Simulation summary

When the reaction SiH2CH3* + H* → SiH2* + CH4(g) (elimination from an adsorbed fragment; the group's CH3 leaves with the other site's H) at two bonded surface atoms (Si-SiH2CH3 and Si-H) on otherwise H-covered Si(110) (1.25 nm² cell) is calculated with r2SCAN+rVV10 (remark: its k-points omit Γ, so the gap may be too wide; other bonds change too; the path's product lies well above the lowest), the theoretical thin-slab Eg including surface states after reaction and desorption of any gaseous byproduct is 0.61 eV.
When the etch step (*O)SiF3 + HF(g) + NH3(g) → *OH + NH3(g) + SiF4(g) (HF breaking the last Si-O back bond, with NH3 as the proton's relay; once the site has reacted with 1 HF) on a-SiO₂ surface at a coverage of 4.1 F nm⁻² (at the silicon atom originally bound to fluorine at 1.56, 1.57 and 1.57 Å and to oxygen at 1.61 Å, with the 1.61 Å bond being cleaved, 1.45 nm² slab model) is calculated with HSE06-D3(BJ)//r2SCAN+rVV10 (remark: one edge is a state of the slab's back; one patch of a glass that a learned potential made; one site of one small amorphous model; the surface is metastable, as it has a lower form), the theoretical band gap of the thin slab before the reaction step, including surface states is 7.63 eV, the slab HOMO energy vs. vacuum before the reaction step is -9.85 eV, the E_LUMO (slab, before reaction, vs. vacuum) is -2.22 eV, the theoretical Eg (thin slab with surface states, after the step, any gaseous product desorbed) is 7.54 eV, the highest occupied orbital energy ε_HOMO of the slab relative to E_vac (post-step, any volatile product removed) is -9.30 eV and the lowest unoccupied energy level of the slab relative to vacuum after the reaction step and removal of any gaseous product is -1.76 eV.